First-principles data

ωB97M-V//ωB97X-D3(BJ) gives the gas-phase electron-impact dissociative ionization Nb(O)H + e⁻ → O⁺ + NbH + 2e⁻ (remark: not checked against measurements) a 0 K thermochemical limit for the reaction of 21.28 eV.
r2SCAN on r2SCAN+rVV10 geometries gives a C atom (bonded to 3 H and Si) of gaseous trichloro(methyl)silane (SiMeCl3) (in the isolated-molecule limit) a Bader charge on C in the ground state of -0.80 e and a Bader atomic charge q(C) in the core-hole final state, hole charge counted of -1.45 e.
optB88-vdW//rev-vdW-DF2 predicts that CH3C(C)CC(CH)CH3 adsorbed on Ru(10-11) (remark: the same calculation in rev-vdW-DF2 missed its lab check) has an E$_{form}$ using CH$_4$ gas and H$_2$ gas as references of 4.96 eV.
ωB97M-V/SMD//B3LYP-D4 with no outer waters predicts that the dication [Y(C$_5$H$_7$O$_2$)(H$_2$O)$_6$]²⁺ in water (dodecahedral, singlet, ligand bound by 2 carbonyl O; ligand, in any protonation state: acetylacetonate) has an E(HOMO) of -8.902 eV, an E$_{LUMO}$ (possibly a diffuse state) of 0.358 eV, a solvation energy ΔE$_{solv}$ in implicit solvent of -825.0 kJ/mol and a total dipole moment (COM origin) of 10.38 D.